Task: estimate the DFT (LDA) result for a 2D form of ordered W$_{0.5}$Mo$_{0.5}$Te$_2$ (Cmm2, no. 35) (3-layer).
Answer: IP 5.09 eV

Task: estimate the PBEsol+SOC result for a (110)-oriented surface of Al$_2$TiV (P4/mmm, no. 123) (t$_{film}$ = 3.8 Å) (remark: doubtful: it includes the strain energy of another functional's geometry).
Answer: surface energy 1.88 J m⁻²

Q: What does DFT (LDA) give for Sb substituting for Cd (site 1 of 2) in Cd2Zn2S3Se (R3m) (1 in 8) (remark: doubtful: the moment doesn't fit the electron count, so bands are partly filled on this k-mesh)?
A: The total spin magnetic moment of the cell is 0.779 μB and the maximum local spin moment is 0.163 μB.

Q: What does DFT (r2SCAN) give for Ge substituting for As in Ga4P3As (Cmc21) (1 in 4)?
A: The substitution energy E$_{sub}$ is 1.59 eV.

Task: estimate the PBEsol+DMFT result for the (110) surface of Mn3Co (Fm-3m) (7.9 Å film).
Answer: largest long-lived d-shell local moment in the paramagnetic state 3.818 μB and largest instantaneous d-shell magnetic moment 3.914 μB

Q: What does DFT (PBEsol) give for CoGa$_2$ (Cmcm, no. 63) (remark: without LO-TO splitting)?
A: The highest optical phonon frequency at Γ is 285 1/cm.

Q: What does DFT (r2SCAN) give for a neutral Ba vacancy (VBa) (3-fold site) in AgBa$_2$Sr (R3m, no. 160) (supercell size: 28 atoms)?
A: The mean outward relaxation of the nearest neighbours around the defect is -1.117 angstrom and the largest displacement of a host atom is 1.136 angstrom.

Task: estimate the GW (G₀W₀@r2SCAN) result for a 2D form of AlGaSe$_3$ (Cmc2$_1$, no. 36) (1 monolayer).
Answer: computed E$_{gap}$ 3.57 eV